Computed values

Formula; System; Functional; Remark; Result
Pca2_1 ZrO2 (001) slab in vacuum (8 cation layers); polar axis [001], coverage of 2 H2O per 27 Å² on each face, with 1 H⁺ per 27 Å² shifted from the positive face to the negative face; r²SCAN+rVV10; "not checked against measurements; rough, as the bare film leaves this phase"; reaction energy ΔE_rxn for H2O uptake (per cell, bare-film reference, negative if downhill) -6.748 eV
Pca2_1 HfO2 (001) slab in vacuum (6 cation layers); polar axis ∥ c, NH3 coverage of 1 per 26 Å² cell on each face, face signs from as-cut P; r²SCAN+rVV10; "not checked against measurements; the film left that phase as it relaxed, and what it became depends on the search; rough, as the bare film leaves this phase"; [E(slab + n NH3) − E(bare slab) − n E(NH3)]/n -1.182 eV
Pca2_1 Hf0.5Zr0.5O2 (001) slab in vacuum (6 cation layers); P along c, Hf and Zr ordered on alternate planes, adsorption of 1 × (Cl⁻ on the positive side, H⁺ on the negative side) per 26 Å²; one-shot HSE06 on r²SCAN+rVV10 orbitals and geometries; "not checked against measurements; rough, as the bare film leaves this phase"; reaction energy relative to the bare film per pair of charges added to the surfaces, with uptake of HCl (negative if favorable) -1.049 eV
a free-standing (0001) film of 4 cation layers cut from wurtzite (P63mc) AlN; 2×2 cell, with 1 × (N³⁻ added on the positive face and N³⁻ taken off on the negative face) per 33 Å² cell; r²SCAN+rVV10; "not checked against measurements; unsure, as the film's gap is nearly or fully closed in r2SCAN+rVV10; rough, as the bare film leaves this phase"; E(film with charges on its faces) − E(bare film), per charge pair 4.663 eV
self-supporting (101)-cut sheet of tetragonal anatase (I41/amd) TiO2 made up of 4 layers of cations; 2 adsorbed NH3 per face in a 2×1 cell (39 Å²); r²SCAN+rVV10; -; [E(slab + n NH3) − E(bare slab) − n E(NH3)]/n -1.064 eV